Computed values

TiNbRu2 (space group Fm-3m), neutral Nb vacancy, 32-atom cell by DFT (PBE) -> average outward movement of the atoms coordinating the defect site -0.002 Å, max. displacement of host atoms 0.106 Å
rhombohedral GaAl5N6 (space group R3), Si substitutional on Al (site 3 of 3), sublattice concentration 1/20 by DFT (PBEsol) (remark: doubtful: it includes the strain energy of another functional's geometry) -> substitution energy 2.66 eV
orthorhombic ZrSSe (space group Imma), (110)-oriented surface, thickness t = 8.0 Å by HSE06@PBE -> valence band maximum below the vacuum level 6.12 eV
MoTaS2Se2 (space group P-6m2), As substituting for S, 1 in 8 by rev-vdW-DF2 -> density of states within about 0.4 eV of the Fermi energy 0.418 states/eV per atom
rhombohedral Al2AsBi (space group R3m), (11-20)-oriented surface, thickness t = 4.3 Å by DFT (PBE) -> mean nearest-neighbour (NN) spacing 2.511 Å, z_max − z_min of the slab's atomic positions 3.147 Å, shortest interatomic contact 2.427 Å
rhombohedral Mg2SnSiO6 (space group R3), Al substitutional on Si, sublattice concentration 1/4 by DFT (PBEsol) (remark: doubtful: it includes the strain energy of another functional's geometry) -> substitution energy 1.84 eV
rutile (titanium(IV) oxide), (110)-oriented surface, thickness t = 6.5 Å by PBE+U -> electron affinity (EA) 4.54 eV [experimental value: TiO2 (rutile, P42/mnm): electron affinity = 4 eV]
orthorhombic Hf2TiSnO8 (space group Immm) by optB88-vdW -> calculated band gap 1.93 eV
D0a TaNi3, (100)-oriented surface, thickness t = 10.6 Å by DFT (PBEsol) -> calculated band gap 0.00 eV
monoclinic Zn2CdHg3S3Te3 (space group Cm) by r2SCAN+D4 (remark: doubtful: it includes the strain energy of another functional's geometry) -> ΔE_mix vs. R3m CdHgSTe and R3m ZnHgSTe -0.461 meV/atom
tetragonal Zn2SSe (space group P-4m2), neutral S vacancy, 32-atom cell, chemical potentials of the pure elements by PET-OMat-S (machine-learned potential) -> formation enthalpy 3.51 eV
orthorhombic ScNb2VB4 (space group Amm2), Cr substitutional on vanadium, sublattice concentration 1/4 by DFT (PBE) -> length of lattice vector a 6.208 Å, unit cell dimension b 3.299 Å, cell parameter along the c axis 8.712 Å, average distance from the dopant site to its 6 nearest neighbors 2.329 Å, volume change per atom -0.490 %